Simulation summary

Crystal  Case  Functional  Remark  Result
V_Al near the Si3N4/Al0.25Ga0.75N interface on the polar faces of Al0.25Ga0.75N  Al0.25Ga0.75N (000-1) N-face against Si3N4, interface 2, 3.9 Å into Al0.25Ga0.75N, site bonded to 4 N  TASK  one site in one model; a nearby site is lower; a lower state of another sort isn't counted; the same calculation in HSE06 missed its lab check  (-1/-2) charge transition level above the VBM of Al0.25Ga0.75N 1.61 eV
Si on Ga's site with added H near the interface of Al2O3 on Al0.25Ga0.75N(0001)  Al2O3/Al0.25Ga0.75N interface 1, gallium-polar (0001) orientation of the Al0.25Ga0.75N, 3.4 Å into the Al0.25Ga0.75N  TASK  one site in one model; a metastable level in HSE06; the passivant doesn't stay bonded at the defect; the same calculation in HSE06 missed its lab check  (+2/+1) charge transition level above the VBM of Al0.25Ga0.75N 2.67 eV; (+1/0) charge transition level above the VBM of Al0.25Ga0.75N 1.63 eV
substitutional Si at the Ga dangling-bond site (three N neighbours) near the interface between SiO2 and the polar faces of Al0.25Ga0.75N  interface 1: metal-face Al0.25Ga0.75N(0001)/SiO2, 0.5 Å into Al0.25Ga0.75N  r2SCAN  one site in one model; one charge is only metastable; the carrier is trapped on other atoms nearby; the same calculation in HSE06 missed its lab check  (0/-1) charge transition level above the VBM of Al0.25Ga0.75N 2.99 eV